DFT results

Mg<sub>2</sub>CdSnO<sub>4</sub> (Pm), at 4 GPa by SevenNet-0+D3(BJ) (machine-learned potential) (remark: doubtful: the cells may differ in a second way, such as a distortion that only some of them made, so their differences needn't come from the stated change) → volume per atom 12.1 Å³ per atom
Hf2ZrSiO8 (Cmmm) by PET-OMat-S (machine-learned potential) → volume per atom 11.5 Å³ per atom